Simulation summary

When a Zn atom (bonded to 4 O; 3.75 Å from the defect) at an O vacancy holding two H (charge +2; as one H on metal and a hydroxyl; the missing O was bonded to 1 In and 3 Zn; nearest metals Zn at 2.0 Å, Zn at 2.3 Å, Zn at 2.4 Å, In at 2.4 Å and Zn at 3.2 Å) in a-InZnO (In:Zn = 1:3) is calculated with r²SCAN (remark: such values missed their lab check; a learned potential made the glass), the ⁶⁷Zn NMR quadrupolar coupling parameter C_Q is -17.2 MHz and the EFG asymmetry parameter η is 0.61.